Calculated properties

Calculations on SiBr2Cl (C2/m) with HSE06 hybrid DFT yield an average volume per atom of 42 Å3/atom.
With r2SCAN meta-GGA, we obtain for ScCoSi (Pnma) an average volume per atom of 15 Å3/atom.
With rev-vdW-DF2, we obtain for NdCF (C2/m) an average volume per atom of 15 Å3/atom.
Calculations on La3Te2S (P-3m1) with r2SCAN+rVV10 yield an average volume per atom of 31 Å3/atom.